Q: What does r²SCAN give for TaGe (Pnma)?
A: The ΔH_f is -0.07 eV per atom.

Q: What does r²SCAN give for B2 ScCu (Pm-3m)?
A: The D_calc is 5.32 g/cc, the decomposition energy (negative if stable) is -36 meV atom⁻¹, the E_coh per atom is 4.23 eV per atom and the DOS at E_F is 0.62 per eV per atom.

Task: estimate the r²SCAN+rVV10 result for LiRhTe2 (P-3m1).
Answer: D_calc 7.08 g/cc, decomposition energy (negative if stable) 34 meV atom⁻¹, E_coh per atom 3.80 eV per atom and DOS at E_F 0.23 per eV per atom

Task: estimate the anisotropic Eliashberg theory in r²SCAN result for Ni3RuSi2 (P2_1/m) (spin-orbit: if heavy).
Answer: anisotropic Eliashberg T_c (r2SCAN, with any spin-orbit correction) 0.0 K

Q: What does r²SCANh give for Ag3Cu3P2S8 (P1)?
A: The ΔH_f is -0.35 eV per atom.

Q: What does Boltzmann equation in r²SCAN give for BaSiO3 (P-1)?
A: The fractional contribution of intermode tunnelling to κ_ph at room temperature from the phonon Boltzmann equation in r2SCAN is 22.62 %, the κ_L,max/κ_L,min (r2SCAN, 300 K) is 1.65, the lattice thermal conductivity along the least conductive direction at room temperature (r2SCAN) is 0.91 W/mK, the mean fractional phonon linewidth ⟨Γ/ω⟩ at room temperature from r²SCAN is 2.9 % and the r2SCAN BTE lattice thermal conductivity at room temperature, averaged over x, y and z is 1.16 W/mK.

Measurements on BeO (P63mc) find a density of 2.9 g/cm³ (discontinuous fibre) and a cohesive energy of 6.0403 eV per atom (hexagonal, 0 K).
Task: estimate the r²SCAN+rVV10 result for wurtzite BeO (P6_3mc).
Answer: D_calc 3.03 g/cc, decomposition energy (negative if stable) -2986 meV atom⁻¹ and E_coh per atom 6.37 eV per atom

Task: estimate the r²SCAN result for Ti3MoAl2 (P-3m1).
Answer: r2SCAN electron-phonon resistivity at room temperature in the lowest-resistivity direction 57.32 μΩ cm, ρ_max/ρ_min over crystal directions in r2SCAN 1.15, electrical resistivity due to phonon scattering at 77 K, calculated with Ziman's formula and the r2SCAN functional 6.93 μΩ cm, temperature coefficient of resistivity (TCR) due to electron-phonon scattering at room temperature, calculated with r2SCAN 0.385 % per K, Drude relaxation time at room temperature (r2SCAN) 32.1 fs and Drude plasma frequency calculated with r2SCAN 1.59 eV

Task: estimate the HSE06 result for Mg2VO4 (I4_1/amd).
Answer: theoretical E_g 2.36 eV

Task: estimate the r²SCAN result for the (0 1 0) facet of K2Er2B2SeO10 (P2_1/c).
Answer: specific surface energy 0.70 J/m^2

Q: What does r²SCAN+rVV10 give for the (1 1 1) facet of Cu3InTe4 (P-4m2)?
A: The vacuum work function is 4.94 eV.

Task: estimate the r²SCAN+rVV10 result for KTa2Te4 (Pmm2).
Answer: net spin moment 0.00 Bohr magnetons per atom